We ran PET-OMat-S+D3(BJ) (machine-learned potential) on rhombohedral Al3Ga3Sb7Sc (R3m) and found that its volume per atom is 29.7 Å³ per atom.

When tetragonal C2LaRu (P41) is calculated with r²SCAN, the volume per atom is 15.0 Å³ per atom.

We ran vdW-DF2 on hexagonal Al2SeTe (P-6m2) and found that its volume per atom is 31.0 Å³ per atom.

We ran r²SCAN on tetragonal Fe3Ni (P4/mmm) and found that its volume per atom is 11.6 Å³ per atom.

We ran GGA-PBEsol on Co3Fe5 (Pmm2) (remark: doubtful: it relaxed to a cell whose proportions differ from the given one's by over 8%) and found that its volume per atom is 10.1 Å³ per atom.

We ran HSE on Na2MgSnSSe3 (Cm) and found that its volume per atom is 28.9 Å³ per atom.

When Hg2BiSbO6 (R-3) is calculated with PET-OMat-S (machine-learned potential), the volume per atom is 14.6 Å³ per atom.

When orthorhombic MgNb2S4 (Pnnm) is calculated with SOGGA, the volume per atom is 17.4 Å³ per atom.